Calculated properties

[PBEsol] InBiPBr, 2D slab, in-plane εxx = εyy = +2%: energy relative to the unstrained structure = 4.595 meV/atom, average in-plane stress (tensile positive) = 1.141 N/m
[LDA] NaAg3Li4S4 in P-43m, under biaxial strain of -1% in the (001) plane: energy relative to the unstrained structure = 0.886 meV/atom, average in-plane stress (σxx + σyy)/2 (tensile > 0) = -0.875 GPa
[LDA] rutile TiO2 in P42/mnm, uniaxially strained by +2% along [001]: energy relative to the unstrained structure = 4.892 meV/atom, uniaxial stress (tension positive) = 7.746 GPa
[Stillinger-Weber (force field)] cinnabar-type CdTe in P3121, under biaxial strain of +1.5% in the (0001) plane: energy relative to the unstrained structure = 1.685 meV/atom, average in-plane stress (σxx + σyy)/2 (tensile > 0) = 0.545 GPa
[LDA] ordered Cd0.5Zn0.5O in P3m1, under biaxial strain of +2.25% in the (0001) plane: energy relative to the unstrained structure = 5.812 meV/atom, average in-plane stress (σxx + σyy)/2 (tensile > 0) = 3.182 GPa
[MACE-MPA-0 (machine-learned potential)] SnSi2O6 in C222, under biaxial strain of +0.8% in the (001) plane: energy relative to the unstrained structure = 0.604 meV/atom, average in-plane stress (σxx + σyy)/2 (tensile > 0) = 0.736 GPa
[Tersoff (force field)] 2H-Si0.5Ge0.5, uniaxially strained by -1.5% along [1-100]: energy relative to the unstrained structure = 2.198 meV/atom, uniaxial stress (tension positive) = -2.200 GPa
[MACE-MPA-0 (machine-learned potential)] SrPbRu2O6 in I-42m, under biaxial strain of +0.5% in the (001) plane: energy relative to the unstrained structure = 0.272 meV/atom, average in-plane stress (σxx + σyy)/2 (tensile > 0) = 0.677 GPa
[GFN1-xTB (tight binding)] 2H-SiC, +1.12% [0001]/[1-100] shear strain: energy relative to the unstrained structure = 0.475 meV/atom, shearing stress (τ) = 1.202 GPa
[SevenNet-l3i5 (machine-learned potential)] ordered Sr0.5Ca0.5RuO3 in Imm2, uniaxially strained by -1% along [100]: energy relative to the unstrained structure = 0.564 meV/atom, uniaxial stress (tension positive) = -1.482 GPa
[MACE-MPA-0 (machine-learned potential)] Sr2RuSnO6 in I4/m, under biaxial strain of -0.8% in the (001) plane: energy relative to the unstrained structure = 1.194 meV/atom, average in-plane stress (σxx + σyy)/2 (tensile > 0) = -1.840 GPa
[PET-OMat-S (machine-learned potential)] Mn2ZnAl in P4/mmm, +1.6% uniaxial strain along [001]: energy relative to the unstrained structure = 1.077 meV/atom, uniaxial stress (tension positive) = 1.404 GPa
[PBEsol] ordered In0.5Al0.5N in Cm, uniaxially strained by -1.5% along [010]: energy relative to the unstrained structure = 2.065 meV/atom, uniaxial stress (tension positive) = -3.367 GPa
[PBEsol] LiSbS2 in C2/c, under biaxial strain of +1% in the (100) plane: energy relative to the unstrained structure = 0.835 meV/atom, average in-plane stress (σxx + σyy)/2 (tensile > 0) = 0.758 GPa
[SevenNet-l3i5 (machine-learned potential)] ordered Ta0.25Nb0.75Co2 in R3m, uniaxially strained by -0.8% along [0001]: energy relative to the unstrained structure = 0.578 meV/atom, uniaxial stress (tension positive) = -1.790 GPa
[MACE-MPA-0 (machine-learned potential)] ordered Hf0.8Ti0.2C in Immm, under biaxial strain of +0.8% in the (100) plane: energy relative to the unstrained structure = 2.836 meV/atom, average in-plane stress (σxx + σyy)/2 (tensile > 0) = 4.614 GPa
[PET-OMat-S (machine-learned potential)] FePtPdNi in Cmmm, +1.5% biaxial strain in (001), no Poisson relaxation: energy relative to the unstrained structure = 7.810 meV/atom, average in-plane stress (σxx + σyy)/2 (tensile > 0) = 5.936 GPa
[PET-MAD-S 1.6 (machine-learned potential)] ordered Al2.5In0.5N2As in Cm, uniaxially strained by -1.2% along [001]: energy relative to the unstrained structure = 0.972 meV/atom, uniaxial stress (tension positive) = -1.777 GPa
[rigid-ion Morse (force field)] Ba4Zr3SnO12 in P4/mmm, under biaxial strain of -1% in the (001) plane: energy relative to the unstrained structure = 3.724 meV/atom, average in-plane stress (σxx + σyy)/2 (tensile > 0) = -4.188 GPa
[PET-MAD-S 1.6 (machine-learned potential)] ordered Sc0.75In0.25N in C2/m, under biaxial strain of -3% in the (001) plane: energy relative to the unstrained structure = 28.74 meV/atom, average in-plane stress (σxx + σyy)/2 (tensile > 0) = -14.08 GPa
[MACE-MPA-0 (machine-learned potential)] GeSi2N4 in Pm, +1.5% [010]/[100] shear strain: energy relative to the unstrained structure = 0.689 meV/atom, shearing stress (τ) = 1.309 GPa
[PET-OMAD-S (machine-learned potential)] MgZn2O3 in Imm2, under biaxial strain of -1.6% in the (001) plane: energy relative to the unstrained structure = 2.070 meV/atom, average in-plane stress (σxx + σyy)/2 (tensile > 0) = -1.768 GPa
[PET-MAD-S 1.6 (machine-learned potential)] TaNbW2As8 in Cm, -3% biaxial strain in the (100) plane: energy relative to the unstrained structure = 24.01 meV/atom, average in-plane stress (σxx + σyy)/2 (tensile > 0) = -7.674 GPa
[PET-MAD-S 1.6 (machine-learned potential)] ordered Sn0.25Si0.25Ge0.5 in I-42d, under biaxial strain of -3% in the (001) plane: energy relative to the unstrained structure = 14.93 meV/atom, average in-plane stress (σxx + σyy)/2 (tensile > 0) = -3.360 GPa
[rSCAN] MoSeTe, 2D slab, uniaxial strain of +1.5% in the sheet plane, transverse to the shortest primitive vector, no Poisson relaxation: energy relative to the unstrained structure = 2.109 meV/atom, uniaxial stress as force per unit width (positive for tension) = 1.446 N/m
[PBEsol+D3] In4NPAs2 in Pm, uniaxially strained by -1.2% along [010]: energy relative to the unstrained structure = 0.871 meV/atom, uniaxial stress (tension positive) = -0.999 GPa
[PET-OMAD-S (machine-learned potential)] beta-Si3N4, under biaxial strain of -0.75% in the (10-10) plane: energy relative to the unstrained structure = 1.633 meV/atom, average in-plane stress (σxx + σyy)/2 (tensile > 0) = -3.379 GPa
[PBEsol] wurtzite BN, uniaxially strained by +2% along [0001]: energy relative to the unstrained structure = 7.118 meV/atom, uniaxial stress (tension positive) = 19.45 GPa
[PET-OMat-S (machine-learned potential)] Sn3Si3N8 in Pm, +1.2% biaxial strain in the (010) plane: energy relative to the unstrained structure = 4.042 meV/atom, average in-plane stress (σxx + σyy)/2 (tensile > 0) = 3.924 GPa
[PET-OMat-S (machine-learned potential)] Pb5Ge11 in P3m1, under biaxial strain of +1% in the (0001) plane: energy relative to the unstrained structure = 1.659 meV/atom, average in-plane stress (σxx + σyy)/2 (tensile > 0) = 0.881 GPa
[LDA] Pb2SeTe in R-3m, +2% biaxial strain in the (0001) plane: energy relative to the unstrained structure = 5.521 meV/atom, average in-plane stress (σxx + σyy)/2 (tensile > 0) = 1.472 GPa
[PET-OMat-S (machine-learned potential)] ordered In0.5Ga0.5N in R3m, under biaxial strain of +1.5% in the (0001) plane: energy relative to the unstrained structure = 5.466 meV/atom, average in-plane stress (σxx + σyy)/2 (tensile > 0) = 4.131 GPa